When a pair made of silicon substituting for lanthanum and an oxygen monovacancy in hexagonal La2O3 (space group P-3m1) (charge +2, spin 1/2, on the O site with 6 La at a mean 2.73 Å, about Cs symmetry, nucleus: La with 6 O at 2.35 to 2.71 Å, with the most spin) is calculated with DFT-HSE06 (remark: the isotropic part lacks core polarization), the isotropic ¹³⁹La hyperfine coupling a is 258 MHz and the axial ¹³⁹La hyperfine coupling b (A∥ = a + 2b) is 32.6 MHz.